| compound | symmetry | case | method | remark | result |
|---|---|---|---|---|---|
| monoclinic SnNS | P21/c, #14 | electron carriers | HSE06+SOC | - | S at carrier concentration 1e+18 cm⁻³ and T = 900 K -655 uV/K; S at carrier concentration 1e+19 cm⁻³ and T = 900 K -457 uV/K; S at carrier concentration 1e+20 cm⁻³ and T = 900 K -264 uV/K; S at carrier concentration 1e+21 cm⁻³ and T = 900 K -107 uV/K |
| cubic rubidium trifluorocadmate | Pm-3m, #221 | electron carriers | HSE06+SOC | - | S at carrier concentration 1e+18 cm⁻³ and T = 900 K -532 uV/K; S at carrier concentration 1e+19 cm⁻³ and T = 900 K -336 uV/K; S at carrier concentration 1e+20 cm⁻³ and T = 900 K -154 uV/K |
| monoclinic ordered Ba0.5Sr0.5Hf0.5Zr0.5O3 | P21, #4 | p-type transport | r2SCAN+SOC | - | S at carrier concentration 1e+18 cm⁻³ and T = 900 K 874 uV/K; S at carrier concentration 1e+19 cm⁻³ and T = 900 K 676 uV/K; S at carrier concentration 1e+20 cm⁻³ and T = 900 K 478 uV/K; S at carrier concentration 1e+21 cm⁻³ and T = 900 K 279 uV/K |
| cubic Bi2Pt3S2 | I213, #199 | electron carriers | r2SCAN+SOC | The undoped crystal's own electrons and holes change the coefficient by 10 μV/K or more up to 10²¹ per cm³ at 300 K, up to 10²¹ at 600 K and up to 10²¹ at 900 K, and the second set's often at heavier doping and lower temperature too. Those values hang on the overlap, and on giving electrons and holes the same relaxation time. r2SCAN can close a real gap | S at carrier concentration 1e+18 cm⁻³ and T = 900 K -13 uV/K; S at carrier concentration 1e+19 cm⁻³ and T = 900 K -13 uV/K; S at carrier concentration 1e+20 cm⁻³ and T = 900 K -13 uV/K; S at carrier concentration 1e+21 cm⁻³ and T = 900 K -8 uV/K |
| tetragonal Al2MgSe4 | I-4, #82 | p-type transport | HSE06+SOC | - | S at carrier concentration 1e+18 cm⁻³ and T = 900 K 800 uV/K; S at carrier concentration 1e+19 cm⁻³ and T = 900 K 602 uV/K; S at carrier concentration 1e+20 cm⁻³ and T = 900 K 404 uV/K; S at carrier concentration 1e+21 cm⁻³ and T = 900 K 212 uV/K |
| tetragonal CaRb2H4 | I4/mmm, #139 | p-type transport | r2SCAN+SOC | - | S at carrier concentration 1e+18 cm⁻³ and T = 900 K 812 uV/K; S at carrier concentration 1e+19 cm⁻³ and T = 900 K 614 uV/K; S at carrier concentration 1e+20 cm⁻³ and T = 900 K 415 uV/K; S at carrier concentration 1e+21 cm⁻³ and T = 900 K 218 uV/K |
| rhombohedral BiCaO3 | R3, #146 | electron carriers | HSE06+SOC | The electrons are so heavy that they may hop rather than move in bands, which the calculation assumes | S at carrier concentration 1e+18 cm⁻³ and T = 900 K -823 uV/K; S at carrier concentration 1e+19 cm⁻³ and T = 900 K -625 uV/K; S at carrier concentration 1e+20 cm⁻³ and T = 900 K -426 uV/K; S at carrier concentration 1e+21 cm⁻³ and T = 900 K -224 uV/K |
| triclinic Ta3S5 | P1, #1 | p-type transport | HSE06+SOC | - | S at carrier concentration 1e+18 cm⁻³ and T = 900 K 29 uV/K; S at carrier concentration 1e+19 cm⁻³ and T = 900 K 33 uV/K; S at carrier concentration 1e+20 cm⁻³ and T = 900 K 65 uV/K; S at carrier concentration 1e+21 cm⁻³ and T = 900 K 72 uV/K |
| rhombohedral hafnium(IV) sulfide (HfS2) | R-3m, #166 | electron carriers | HSE06+SOC | - | S at carrier concentration 1e+18 cm⁻³ and T = 900 K -714 uV/K; S at carrier concentration 1e+19 cm⁻³ and T = 900 K -516 uV/K; S at carrier concentration 1e+20 cm⁻³ and T = 900 K -320 uV/K; S at carrier concentration 1e+21 cm⁻³ and T = 900 K -143 uV/K |
| orthorhombic VMg2BiO6 | Cmcm, #63 | p-type transport | r2SCAN+SOC | - | S at carrier concentration 1e+18 cm⁻³ and T = 900 K 792 uV/K; S at carrier concentration 1e+19 cm⁻³ and T = 900 K 593 uV/K; S at carrier concentration 1e+20 cm⁻³ and T = 900 K 395 uV/K; S at carrier concentration 1e+21 cm⁻³ and T = 900 K 201 uV/K |
| cubic dimagnesium germanide | - | electron carriers | HSE06+SOC | - | S at carrier concentration 1e+18 cm⁻³ and T = 900 K -80 uV/K; S at carrier concentration 1e+19 cm⁻³ and T = 900 K -260 uV/K; S at carrier concentration 1e+20 cm⁻³ and T = 900 K -206 uV/K; S at carrier concentration 1e+21 cm⁻³ and T = 900 K -93 uV/K |
| Bi2WO4(TeO3)2 | C2/c | holes | r2SCAN+SOC | - | S at carrier concentration 1e+18 cm⁻³ and T = 900 K 746 uV/K; S at carrier concentration 1e+19 cm⁻³ and T = 900 K 548 uV/K; S at carrier concentration 1e+20 cm⁻³ and T = 900 K 351 uV/K; S at carrier concentration 1e+21 cm⁻³ and T = 900 K 163 uV/K |
| YAgMgTe3 | P21/m | holes | r2SCAN+SOC | The undoped crystal's own electrons and holes change the coefficient by 10 μV/K or more up to 10¹⁸ per cm³ at 600 K and up to 10¹⁹ at 900 K, and the second set's often at heavier doping and lower temperature too. Those values, of which some even have their sign reversed, hang on the gap, and on giving electrons and holes the same relaxation time. r2SCAN usually makes a gap too narrow. HSE06 gives these bands a gap of 0.89 eV | S at carrier concentration 1e+18 cm⁻³ and T = 900 K -75 uV/K; S at carrier concentration 1e+19 cm⁻³ and T = 900 K 364 uV/K; S at carrier concentration 1e+20 cm⁻³ and T = 900 K 246 uV/K; S at carrier concentration 1e+21 cm⁻³ and T = 900 K 107 uV/K |
| monoclinic Ba2Ta6O21Te2 | C2/m, #12 | p-type transport | HSE06+SOC | - | S at carrier concentration 1e+18 cm⁻³ and T = 900 K 812 uV/K; S at carrier concentration 1e+19 cm⁻³ and T = 900 K 614 uV/K; S at carrier concentration 1e+20 cm⁻³ and T = 900 K 416 uV/K; S at carrier concentration 1e+21 cm⁻³ and T = 900 K 217 uV/K |
| rhombohedral MoCa3O6 | R-3, #148 | p-type transport | HSE06+SOC | The holes are so heavy that they may hop rather than move in bands, which the calculation assumes | S at carrier concentration 1e+18 cm⁻³ and T = 900 K 857 uV/K; S at carrier concentration 1e+19 cm⁻³ and T = 900 K 659 uV/K; S at carrier concentration 1e+20 cm⁻³ and T = 900 K 460 uV/K; S at carrier concentration 1e+21 cm⁻³ and T = 900 K 262 uV/K |
| orthorhombic TaLa3O7 | Cmmm, #65 | electron carriers | r2SCAN+SOC | - | S at carrier concentration 1e+18 cm⁻³ and T = 900 K -721 uV/K; S at carrier concentration 1e+19 cm⁻³ and T = 900 K -522 uV/K; S at carrier concentration 1e+20 cm⁻³ and T = 900 K -325 uV/K; S at carrier concentration 1e+21 cm⁻³ and T = 900 K -135 uV/K |
| CuSc5S8 | F-43m | electrons | r2SCAN+SOC | The undoped crystal's own electrons and holes change the coefficient by 10 μV/K or more up to 10¹⁸ per cm³ at 900 K, and the second set's often at heavier doping and lower temperature too. Those values hang on the gap, and on giving electrons and holes the same relaxation time. r2SCAN usually makes a gap too narrow. HSE06 gives these bands a gap of 2.09 eV | S at carrier concentration 1e+18 cm⁻³ and T = 900 K -676 uV/K; S at carrier concentration 1e+19 cm⁻³ and T = 900 K -506 uV/K; S at carrier concentration 1e+20 cm⁻³ and T = 900 K -310 uV/K; S at carrier concentration 1e+21 cm⁻³ and T = 900 K -131 uV/K |
| HfZrTiNi3PdAs4 | Pm | electrons | HSE06+SOC | - | S at carrier concentration 1e+18 cm⁻³ and T = 900 K -13 uV/K; S at carrier concentration 1e+19 cm⁻³ and T = 900 K -14 uV/K; S at carrier concentration 1e+20 cm⁻³ and T = 900 K -23 uV/K; S at carrier concentration 1e+21 cm⁻³ and T = 900 K -73 uV/K |
| zircon-type erbium vanadate | - | electron carriers | HSE06 hybrid DFT | - | S at carrier concentration 1e+18 cm⁻³ and T = 900 K -654 uV/K; S at carrier concentration 1e+19 cm⁻³ and T = 900 K -456 uV/K; S at carrier concentration 1e+20 cm⁻³ and T = 900 K -262 uV/K; S at carrier concentration 1e+21 cm⁻³ and T = 900 K -99 uV/K |
| MgNa2Si5O12 clinopyroxene | - | electron carriers | r2SCAN+SOC | - | S at carrier concentration 1e+18 cm⁻³ and T = 900 K -533 uV/K; S at carrier concentration 1e+19 cm⁻³ and T = 900 K -336 uV/K; S at carrier concentration 1e+20 cm⁻³ and T = 900 K -155 uV/K |
| rhombohedral HoRbSe2 | R-3m, #166 | electron carriers | r2SCAN+SOC | - | S at carrier concentration 1e+18 cm⁻³ and T = 900 K -675 uV/K; S at carrier concentration 1e+19 cm⁻³ and T = 900 K -477 uV/K; S at carrier concentration 1e+20 cm⁻³ and T = 900 K -282 uV/K; S at carrier concentration 1e+21 cm⁻³ and T = 900 K -114 uV/K |
| monoclinic lanthanum diselenide (LaSe2) | P21/c, #14 | electron carriers | r2SCAN+SOC | The undoped crystal's own electrons and holes change the coefficient by 10 μV/K or more up to 10¹⁸ per cm³ at 600 K and up to 10¹⁹ at 900 K, and the second set's often at heavier doping and lower temperature too. Those values, of which some even have their sign reversed, hang on the gap, and on giving electrons and holes the same relaxation time. r2SCAN usually makes a gap too narrow. HSE06 gives these bands a gap of 0.66 eV | S at carrier concentration 1e+18 cm⁻³ and T = 900 K 129 uV/K; S at carrier concentration 1e+19 cm⁻³ and T = 900 K -138 uV/K; S at carrier concentration 1e+20 cm⁻³ and T = 900 K -146 uV/K |
| YSc2N3 | P-3m1 | holes | r2SCAN+SOC | The undoped crystal's own electrons and holes change the coefficient by 10 μV/K or more up to 10¹⁹ per cm³ at 600 K and up to 10²⁰ at 900 K, and the second set's often at heavier doping and lower temperature too. Those values, of which some even have their sign reversed, hang on the gap, and on giving electrons and holes the same relaxation time. r2SCAN usually makes a gap too narrow. HSE06 gives these bands a gap of 0.91 eV | S at carrier concentration 1e+18 cm⁻³ and T = 900 K -94 uV/K; S at carrier concentration 1e+19 cm⁻³ and T = 900 K 54 uV/K; S at carrier concentration 1e+20 cm⁻³ and T = 900 K 250 uV/K; S at carrier concentration 1e+21 cm⁻³ and T = 900 K 107 uV/K |
| rhombohedral AlZnPSe | R3m, #160 | p-type transport | r2SCAN+SOC | - | S at carrier concentration 1e+18 cm⁻³ and T = 900 K 711 uV/K; S at carrier concentration 1e+19 cm⁻³ and T = 900 K 513 uV/K; S at carrier concentration 1e+20 cm⁻³ and T = 900 K 320 uV/K; S at carrier concentration 1e+21 cm⁻³ and T = 900 K 151 uV/K |